formula, symmetry, system, theory, remark, ¹⁷⁷Hf A-tensor eigenvalue of smallest magnitude [MHz], intermediate-magnitude principal value of the ¹⁷⁷Hf hyperfine tensor [MHz], principal component of A(¹⁷⁷Hf) with the largest absolute value [MHz]
baddeleyite-type hafnium oxide, -, "C–Sc defect pair (C_O–Sc_Hf), charge +1, spin 1, on the O site with 3 Hf at a mean 2.08 Å, about C1 symmetry, nucleus: Hf with 7 O at 2.03 to 2.32 Å, 3.16 Å from the atom with the most spin", HSE, the ground state is unsure; the isotropic part lacks core polarization, 15.6, 16.0, 19.3
wurtzite AlN, P63mc, "Hf on Al's site next to Sc on Al's site, charge -1, spin 1, about Cs symmetry, nucleus: Hf with 5 N at 2.05 to 2.79 Å, part of the defect and with the most spin", HSE, "hardly checked against measurements for such a metal; the orbital term is left out, and may be large; the isotropic part lacks core polarization", 44.0, 44.0, 62.2
α-quartz SiO2, P3221, "Hf on Si's site next to P on Si's site, charge 0, spin 1/2, about C1 symmetry, nucleus: Hf with 5 O at 1.91 to 2.82 Å, part of the defect, 3.17 Å from the atom with the most spin", HSE, this charge is never the stable one; the isotropic part lacks core polarization, 2.75, 3.14, 3.60